Computed values

When the reaction O-H* + O-GeH3* → (O)2GeH2* + H2 (later ligand exchange; following O-H* + Ge2H6 → O-GeH3* + GeH4; the grafted Ge is bonded to one O of the surface; GeH3 = germyl) on OH-covered a-SiO2 with 4.1 OH nm⁻² (surface supercell of 1.45 nm²) is calculated with r²SCAN+rVV10 (remark: this method missed its lab check on barriers; may be largely strain; one patch of a glass that a learned potential made), the forward reaction barrier, E_a,fwd is 2.00 eV and the barrier for the back reaction of the adsorbed products is 1.55 eV.